First-principles data

crystal  space group  theory  hole effective mass mh* harmonically averaged over directions [m_0]
Cd2YPO6  R-3  vdW-DF3-opt2  3.285
NbSe₂H  No. 160  SOGGA  1.261